DFT results

r²SCAN+rVV10 run on orthorhombic Ba5 O2 P2 (No. 46) finished: c_v at 298 K = 0.272 J/g·K
r²SCAN run on tetragonal F1 Nd1 Te1 (No. 129) finished: c_v at 298 K = 0.245 J/g·K
r²SCAN run on rhombohedral NdOF (No. 166) finished: c_v at 298 K = 0.354 J/g·K
r²SCAN run on rhombohedral K1 La1 O2 (No. 166) finished: c_v at 298 K = 0.427 J/g·K
r²SCAN run on BaH2 (Pnma) finished: c_v at 298 K = 0.327 J/g·K
r²SCAN run on monoclinic Ba2 Cu3 S6 V1 (No. 15) finished: c_v at 298 K = 0.387 J/g·K
r²SCAN+U run on Fe2F5·2H2O (C2/c) finished: c_v at 298 K = 0.917 J/g·K
r²SCAN+U run on monoclinic Ba2 Cr1 O4 (No. 14) finished: c_v at 298 K = 0.371 J/g·K
r²SCAN run on Ba3B2N4 (P212121) finished: c_v at 298 K = 0.345 J/g·K
r²SCAN+rVV10 run on Cu2InAlTe4 (I-4) finished: c_v at 298 K = 0.244 J/g·K
r²SCAN run on monoclinic Cu2 S3 Si1 Te1 Zn1 (No. 8) finished: c_v at 298 K = 0.404 J/g·K
r²SCAN+U+rVV10 run on Mn5CrO12 (C2/m) finished: c_v at 298 K = 0.593 J/g·K
r²SCAN+U run on triclinic O5 V3 (No. 2) finished: c_v at 298 K = 0.634 J/g·K
r²SCAN run on stannite-type Cu2ZnSiSe4 finished: c_v at 298 K = 0.346 J/g·K
r²SCAN run on rhombohedral F2 H1 Na1 (No. 166) finished: c_v at 298 K = 1.09 J/g·K
r²SCAN+rVV10 run on monoclinic Ag1 Ge1 La1 Te3 (No. 11) finished: c_v at 298 K = 0.209 J/g·K
r²SCAN+U run on orthorhombic Co1 Fe1 O5 P1 (No. 62) finished: c_v at 298 K = 0.610 J/g·K
r²SCAN+U run on monoclinic Fe1 O3 Rb3 (No. 12) finished: c_v at 298 K = 0.428 J/g·K
r²SCAN+rVV10 run on monoclinic Ag1 In1 Mn1 Te3 (No. 8) finished: c_v at 298 K = 0.220 J/g·K
r²SCAN run on orthorhombic Ba1 O7 Te2 Zn1 (No. 40) finished: c_v at 298 K = 0.374 J/g·K
r²SCAN run on hexagonal N2 Se1 Zr2 (No. 194) finished: c_v at 298 K = 0.344 J/g·K
r²SCAN run on CaNbF6 (P-1) finished: c_v at 298 K = 0.701 J/g·K
r²SCAN run on CaBe2P2 (P-3m1) finished: c_v at 298 K = 0.840 J/g·K
r²SCAN+rVV10 run on trigonal Ag1 P2 S6 Y1 (No. 163) finished: c_v at 298 K = 0.476 J/g·K
r²SCAN run on trigonal Ca3 Cu2 Mg2 P4 (No. 164) finished: c_v at 298 K = 0.593 J/g·K
r²SCAN+U run on tetragonal Ba3 Fe1 O7 Sb1 (No. 107) finished: c_v at 298 K = 0.356 J/g·K
r²SCAN run on GaAl2As3 (Cc) finished: c_v at 298 K = 0.385 J/g·K
r²SCAN run on Rb2SnO2 (P212121) finished: c_v at 298 K = 0.348 J/g·K
r²SCAN+rVV10 run on rhombohedral Hg1 K4 Sb2 (No. 166) finished: c_v at 298 K = 0.286 J/g·K
r²SCAN+rVV10 run on Li2HgGeSe4 (I-42m) finished: c_v at 298 K = 0.302 J/g·K
r²SCAN run on tetragonal Li1 P1 S4 Zn1 (No. 82) finished: c_v at 298 K = 0.637 J/g·K
r²SCAN+rVV10 run on TlTbSe2 (R-3m) finished: c_v at 298 K = 0.187 J/g·K